Task: estimate the GGA-PBEsol result for Ca_Sr in orthorhombic intermetallic Sr2AuCu3Sn4 in C222 (1 in 6).
Answer: DOS within ~0.4 eV of EF 0.397 states/eV per atom

Q: What does HSE give for As_P in rhombohedral InB4N4P in R3m (25% As)?
A: The DOS within ~0.4 eV of EF is 0.106 states/eV per atom.

Task: estimate the r2SCAN+rVV10 result for Fe_Mn (6-fold site) in rhombohedral chromium manganese telluride Cr3Mn3Te8 in R-3m (1 in 6).
Answer: DOS within ~0.4 eV of EF 0.248 states/eV per atom, spin polarization around the Fermi energy 74.61 %, total magnetization of the cell 45 Bohr magnetons and largest on-site spin moment 4.386 Bohr magnetons

Task: estimate the GGA-PBEsol result for tetragonal intermetallic Zr4WZn3 in P4/mmm.
Answer: DOS within ~0.4 eV of EF 0.700 states/eV per atom

Q: What does vdW-DF2 give for Bi_Mn (5-fold site) in tetragonal manganese nitride Mn3N2 in I4/mmm (1 in 24)?
A: The DOS within ~0.4 eV of EF is 0.735 states/eV per atom, the spin polarization around the Fermi energy is -10.55 %, the total magnetization of the cell is 7.223 Bohr magnetons and the largest on-site spin moment is 2.730 Bohr magnetons.

Task: estimate the r2SCAN+SOC result for Au_Pt in orthorhombic intermetallic Y2Pt in Pnma (1 in 8).
Answer: DOS within ~0.4 eV of EF 0.880 states/eV per atom

Q: What does N12 give for neutral V_W (site 2 of 3) in rhombohedral ordered W0.875Mo0.125 in R-3m (32-atom cell) (remark: doubtful)?
A: The DOS within ~0.4 eV of EF is 0.480 states/eV per atom.

Task: estimate the r²SCAN result for neutral Nb_Mo in orthorhombic tantalum niobium molybdenum silicide TaNb2Mo2Si10 in Fmmm (45-atom cell).
Answer: DOS within ~0.4 eV of EF 0.262 states/eV per atom

Task: estimate the OFR2 result for trigonal Nb2CSe2 in P-3m1.
Answer: DOS within ~0.4 eV of EF 0.243 states/eV per atom

Q: What does HISS give for N substituting for O (site 1 of 3) in LaIrO5 in C2/c (10% N) (remark: doubtful: the cell isn't fully relaxed)?
A: The DOS within ~0.4 eV of EF is 0.022 states/eV per atom, the spin polarization around the Fermi energy is 67.68 %, the total magnetization of the cell is 3 Bohr magnetons and the largest on-site spin moment is 0.829 Bohr magnetons.

Task: estimate the r2SCAN+rVV10 result for S substituting for Se (site 2 of 4) in TaWSe2Te2 in P3m1 (1 in 12).
Answer: DOS within ~0.4 eV of EF 0.392 states/eV per atom

Task: estimate the BEEF-vdW result for neutral V_Fe (next to 3 Fe, 8 Ni and 1 Si) in monoclinic iron nickel silicide Fe5Ni6Si in C2/m (24-atom cell).
Answer: DOS within ~0.4 eV of EF 0.818 states/eV per atom, spin polarization around the Fermi energy -42.44 %, total magnetization of the cell 28.43 Bohr magnetons and largest on-site spin moment 2.698 Bohr magnetons

Task: estimate the HSE result for Cu substituting for Cr in CrRh3 in Pm-3m (1 in 8).
Answer: DOS within ~0.4 eV of EF 0.725 states/eV per atom, spin polarization around the Fermi energy 24.86 %, total magnetization of the cell 14.48 Bohr magnetons and largest on-site spin moment 3.419 Bohr magnetons

Q: What does BEEF-vdW give for Sn_Sb in trigonal nickel gold indium antimonide Ni2AuInSb in P3m1 (1 in 6)?
A: The DOS within ~0.4 eV of EF is 0.489 states/eV per atom.

Task: estimate the DFT-LDA result for Ba3Ir4Ge4 in I-42m.
Answer: DOS within ~0.4 eV of EF 0.527 states/eV per atom

Q: What does optB88-vdW give for MnNi6Zn in P4/mmm?
A: The DOS within ~0.4 eV of EF is 1.148 states/eV per atom, the spin polarization around the Fermi energy is -8.39 % and the largest on-site spin moment is 3.084 Bohr magnetons.